Calculated properties

crystal	symmetry	case	method	result
S6Se2Sn3V	P2/m	Ga-on-Sn substitution (site 2 of 3), 1/6 substitution	r2SCAN+D3(BJ)	electronic DOS in a window of about ±0.4 eV centered on the Fermi energy 0.311 states/eV per atom; spin polarization around the Fermi energy 50.53 %; net μ_spin per cell 1.248 Bohr magnetons; largest single-site spin moment (m_max) 1.032 Bohr magnetons
As4CaY2Zr	P2/m	-	BEEF-vdW	electronic DOS in a window of about ±0.4 eV centered on the Fermi energy 0.176 states/eV per atom
Sr2Zn4Ga3Ge	C222	neutral Zn-on-Ga antisite (5-fold site), 30-atom cell	hybrid DFT (HSE06)	electronic DOS in a window of about ±0.4 eV centered on the Fermi energy 0.324 states/eV per atom
IrK2O4	C2/m	neutral missing Ir atom, simulation box of 28 atoms	hybrid DFT (HSE06)	electronic DOS in a window of about ±0.4 eV centered on the Fermi energy 0.115 states/eV per atom; spin polarization around the Fermi energy 95.03 %; net μ_spin per cell 1 Bohr magnetons